First-principles data

## Al2GaInO8Zn2 in C2/m, #12
DFT (PBEsol) results
remark: doubtful
hole mass (harmonic mean over directions): 2.101 m_e

## In3Ga3Se5Te in Cm, sheet, 1 layer
PBE+D3(BJ) results
remark: doubtful
hole mass (harmonic mean over directions): 3.643 m_e

## GeSnSiN$_{4}$ in I2$_{1}$2$_{1}$2$_{1}$
DFT (LDA) results
remark: doubtful
hole mass (harmonic mean over directions): 1.812 m_e

## Ga2AlPAs2 in P3m1
DFT (PBEsol) results
hole mass (harmonic mean over directions): 0.164 m_e
shear modulus (Hill average): 44.44 GPa
Young's modulus (Hill average): 111.2 GPa
elastic constant C11: 141.5 GPa
elastic constant C12: 44.94 GPa

## CaHfO$_{2}$F$_{2}$ in R3m
DFT (PBEsol) results
remark: doubtful
hole mass (harmonic mean over directions): 5.927 m_e

## Sn2GeSi5 in P1
SCAN results
hole mass (harmonic mean over directions): 0.145 m_e

## YScTa2O8 in P2
DFT (r2SCAN) results
remark: doubtful
hole mass (harmonic mean over directions): 2.734 m_e

## magnesium cadmium oxide MgCd$_{3}$O$_{4}$ in Pm
DFT (PBEsol) results
remark: doubtful: the gap is so narrow that the bands may be inverted
hole mass (harmonic mean over directions): 0.242 m_e

## Cs$_{2}$Au$_{2}$Br$_{3}$Cl$_{3}$ in Fmm2
DFT (LDA) results
hole mass (harmonic mean over directions): 0.297 m_e

## magnesium cadmium zinc selenide MgCdZn$_{3}$Se$_{5}$ in Imm2
DFT (LDA) results
hole mass (harmonic mean over directions): 0.247 m_e

## calcium magnesium telluride CaMg$_{3}$Te$_{8}$ in R-3
DFT (PBEsol) results
hole mass (harmonic mean over directions): 0.485 m_e
energy of mixing from MgTe2 and CaTe2 in the Pa-3 structure: 6.873 meV/atom

## Sb$_{2}$Se$_{3}$ in Pnma, sheet, 1 ML
DFT (LDA) results
hole mass (harmonic mean over directions): 0.567 m_e

## aluminum indium oxide AlInO$_{3}$ in R3c
PBEsol+D3 results
hole mass (harmonic mean over directions): 2.715 m_e
energy of mixing from In2O3 and Al2O3 in the R-3c structure: 35.19 meV/atom

## lanthanum yttrium aluminum oxide LaY$_{3}$Al$_{4}$O$_{12}$ in Im-3m
DFT (PBEsol) results
hole mass (harmonic mean over directions): 0.766 m_e

## Ga$_{3}$PAsSb in Cm
DFT (PBEsol) results
hole mass (harmonic mean over directions): 0.074 m_e
shear modulus (Hill average): 41.03 GPa
Young's modulus (Hill average): 102.2 GPa

## 2H-WSSe in P63mc
PBE+D3(BJ) results
hole mass (harmonic mean over directions): 0.707 m_e

## Bi$_{4}$Se$_{3}$S$_{3}$ in P2/m
vdW-DF-C09 results
hole mass (harmonic mean over directions): 0.167 m_e
energy of mixing from Bi2Se3 and Bi2S3 in the R-3m structure: 8.274 meV/atom

## scandium indium gallium oxide ScIn$_{2}$GaO$_{6}$ in R3
WC results
hole mass (harmonic mean over directions): 1.579 m_e
energy of mixing from ScIn3O6 and ScGa3O6 in the R3 structure: 13.58 meV/atom

## yttrium titanium nickel oxide Y$_{2}$TiNiO$_{6}$ in P2$_{1}$/c
RPBE results
remark: doubtful
hole mass (harmonic mean over directions): 1.178 m_e

## cadmium indium sulfide CdIn$_{2}$S$_{4}$ in I-4
rSCAN results
hole mass (harmonic mean over directions): 0.500 m_e
lab value: CdIn2S4 (Fd-3m): hole mass 0.3 m_e

## Zn6Te3S2Se in P-4m2
DFT (LDA) results
hole mass (harmonic mean over directions): 0.209 m_e
energy of mixing from Zn6S5Se and Zn6Te5Se in the P-4m2 structure: 45.89 meV/atom

## 3R-MoSSe in R3m, sheet, 1 layer
optB86b-vdW results
hole mass (harmonic mean over directions): 0.679 m_e

## copper iodide CuI in P3m1
PBE+D3(BJ)+SOC results
hole mass (harmonic mean over directions): 0.501 m_e
lab value: CuI (F-43m): hole mass 1.4 m_e (from emission band temperature shift, exciton-electron collision emission)

## rocksalt NaF
DFT (PBE) results
remark: doubtful
hole mass (harmonic mean over directions): 2.458 m_e